Q: What does r2SCAN+SOC give for trigonal CdZrCSe in #156?
A: The E$_{f}$ is -0.09 eV per atom.

Q: What does optB88-vdW give for alpha-W$_{2}$C in #164 (+1.6% biaxial strain in the (0001) plane)?
A: The electronic DOS in a window of about ±0.2 eV centered on the Fermi energy is 0.473 states/eV per atom, the Fermi-surface average of v$_{F}$ is 6.680 10⁵ m/s, the total energy per atom referenced to zero strain is 8.172 meV per atom and the average in-plane normal stress (+ tensile, − compressive) is 6.514 GPa.

Q: What does GW (G₀W₀@PBE) give for monoclinic ordered Zr$_{0.5}$Ti$_{0.5}$SnS$_{4}$ in #12?
A: The theoretical band gap E$_{g}$ is 0.80 eV.

Task: estimate the PBEsol result for monoclinic copper iron tantalum oxide (CuFeTa$_{2}$O$_{7}$) in #5 (on the lattice of CuFeV2O7) (remark: doubtful).
Answer: electronic DOS in a window of about ±0.4 eV centered on the Fermi energy 0.356 states/eV per atom and spin polarization ratio near the Fermi energy -31.62 %